Computed values

According to r2SCAN+rVV10, substitutional iron on the molybdenum site (Fe_Mo) (next to 6 Al and 8 Mo) in Mo4Al3 (I4/mmm) (1 of 20 replaced) has a substitution energy E_sub of 1.03 eV. At the DFT-r2SCAN level, substitutional lithium on the silver site (Li_Ag) in MgTiAuAg (F-43m) (1 of 8 replaced) shows a substitution energy E_sub of -0.05 eV. According to DFT-HSE06, substitutional copper on the nickel site (Cu_Ni) in half-Heusler TiNiSb (1 of 8 replaced) (remark: doubtful: it includes the strain energy of another functional's geometry) has a substitution energy E_sub of 1.78 eV. According to MACE-MPA-0 (machine-learned potential), substitutional lithium on the magnesium site (Li_Mg) (site 2 of 3) in Mg3Cd3SSe5 (Cm) (1 of 9 replaced) has a substitution energy E_sub of 0.38 eV. According to DFT-r2SCAN, Bi substituting for Sb (site 2 of 2) in BaAgSb (P-6m2) (1 in 12) has a substitution energy E_sub of 0.43 eV. At the DFT (LDA) level, substitutional selenium on the phosphorus site (Se_P) (next to 1 B) in Al2BP2As (P3m1) (1 of 18 replaced) (remark: doubtful: it includes the strain energy of another functional's geometry) shows a substitution energy E_sub of 0.70 eV. At the DFT-PBEsol level, substitutional sulfur on the phosphorus site (S_P) (site 1 of 2) in In3NPAs (Cm) (1 of 6 replaced) shows a substitution energy E_sub of -0.41 eV. According to DFT-HSE06, substitutional mercury on the aluminum site (Hg_Al) (5-fold site) in CaPt4Al6 (P-6m2) (1 of 18 replaced) has a substitution energy E_sub of 1.80 eV.